HSE06 predicts that tetragonal AlPdCuSrS4 (No. 82) has a calculated E_g of 0.3 eV.
r²SCAN predicts that monoclinic W2BiSe3SBr2Cl (No. 5) has a net magnetization of 0.0 μ_B/atom.
PET-MAD, by classical dynamics gives monoclinic copper(I) sulfide (No. 4) (element: Cu, temperature: 600, vacancies: 0) a log₁₀ of the copper tracer diffusion coefficient D* (or its upper limit) in the pristine crystal at 600 K, from MD with a universal interatomic potential of -4.94 cm²/s, a base-10 logarithm of the copper ionic conductivity (or its upper limit) in the pristine crystal at 600 K from molecular dynamics with a universal interatomic potential of 0.50 S/cm and a Cu diffusion activation energy E_a (defect-free crystal, universal MLIP MD) of 0.18 eV.
r²SCAN predicts that monoclinic TiRbO3 (No. 12) has a theoretical density of 3.77 g/cm³, an energy above the convex hull of competing phases of 65 meV per atom and an atomization energy per atom of 5.34 eV atom⁻¹.
HSE06 predicts that Y3NiAl3TiO12 (Ia-3) has a calculated minimum vertical gap between the valence and conduction bands of 4.09 eV.
r²SCAN gives Ti4Pt2B9 (P3m1) (no spin) a theoretical density of 7.95 g/cm³, an atomization energy per atom of 6.59 eV atom⁻¹ and a N(E_F) of 0.117 per eV per atom.
r²SCAN+U gives NiFe2(PO4)2 (P21/c) a shear elastic modulus of 47 GPa and a Young's modulus of elasticity of 122 GPa.
r²SCAN+rVV10 gives Th3C4As (I222) a net magnetization of 0.0 μ_B/atom.
r²SCAN predicts that tetragonal Mo4TaTi (No. 123) has a mean E_vac for a set of vacancies of 3.78 eV.
r²SCAN gives cubic ZnPtHfMg (No. 216) a calculated E_g of 0.4 eV.
r²SCAN predicts that cubic Pt7Hf (No. 225) has a bulk elastic modulus of 256 GPa.
r²SCAN gives tetragonal ordered Ba0.5Sr0.5RuRhAs2 (No. 115) a volume of 21 Å³/atom.
r²SCAN predicts that BaLaAu2Zn (Pmmn) has an enthalpy of formation of -0.6 eV atom⁻¹.
r²SCAN with the RPA's correction predicts that a neutral N-site vacancy in cubic Ti3AlN4 (No. 221) has a RPA-corrected nitrogen vacancy formation energy of 2.50 eV.
r²SCAN predicts that rhombohedral ordered MnCoNiSn0.5Ge0.5 (No. 166) has an enthalpy of formation of -0.2 eV atom⁻¹.
r²SCAN predicts that Zr3TaBN3 (Cmcm) has a shear elastic modulus of 165 GPa and a Young's modulus of elasticity of 412 GPa.
HSE06 predicts that monoclinic Ga6ZnGe2S14 (No. 5) has a calculated minimum vertical gap between the valence and conduction bands of 2.87 eV and a calculated E_g (with SOC) of 2.84 eV.
r²SCAN+rVV10 gives tetragonal W4Ta30KSb4 (No. 123) a theoretical density of 14.66 g/cm³, an energy above the convex hull of competing phases of 73 meV per atom, an atomization energy per atom of 7.66 eV atom⁻¹ and a N(E_F) of 0.89 per eV per atom.
HSE06+D3 predicts that tetragonal ordered CdTe0.5Se0.5 (No. 115) has a calculated E_g of 1.4 eV.
r²SCAN predicts that ThCo4Pb (I-4m2) has a theoretical density of 11.36 g/cm³, an energy above the convex hull of competing phases of 240 meV per atom, an atomization energy per atom of 4.53 eV atom⁻¹ and a N(E_F) of 0.33 per eV per atom.
HSEsol gives CdGa2S4 (C2) a net magnetization of 0.0 μ_B/atom.
G0W0 from r²SCAN gives monoclinic ordered Cd0.125Zn0.875P2 (No. 7) a calculated fundamental band gap from G₀W₀ of 2.10 eV.
r²SCAN gives orthorhombic Ni4YSi (No. 65) a theoretical density of 7.32 g/cm³, an energy above the convex hull of competing phases of -55 meV per atom, an atomization energy per atom of 5.15 eV atom⁻¹ and a N(E_F) of 0.59 per eV per atom.
r²SCAN+U gives Sc7W3O20 (P2/c) a theoretical density of 5.64 g/cm³ and an energy above the convex hull of competing phases of 37 meV per atom.
r²SCAN gives rhombohedral HgAgF3 (No. 161) an enthalpy of formation of -1.4 eV atom⁻¹.
r²SCAN predicts that tetragonal ScGeSb (No. 129) has a bulk elastic modulus of 82 GPa.
r²SCAN predicts that triclinic ordered Na0.75Li0.25CO2 (No. 1) has a theoretical density of 2.34 g/cm³, an energy above the convex hull of competing phases of 43 meV per atom and an atomization energy per atom of 5.28 eV atom⁻¹.
r²SCAN gives a (1 1 0)-oriented surface of tetragonal SnCo2Ti2Te (No. 122) (NM calculation) a specific surface energy of 1.8 J/m².
HSE06 gives orthorhombic Ga11Bi12AgO48 (No. 65) a theoretical density of 8.16 g/cm³ and an energy above the convex hull of competing phases of 146 meV per atom.
r²SCAN+rVV10 gives a (1 1 1)-oriented surface of cubic Cd2HgPt (No. 225) an E_vac − E_F of 4.4 eV.
the study of doping limits (r²SCAN+rVV10, against HSE06's band edges) predicts that orthorhombic ordered In0.5Ga0.5Sb (No. 33) has a VBM-referenced Fermi energy at the hole-doping limit of -0.86 eV and an E_CBM − E_pin for n-type doping of -0.37 eV.
r²SCAN gives Sc17Ti4Ta4C21 (P-1) a bulk elastic modulus of 154 GPa.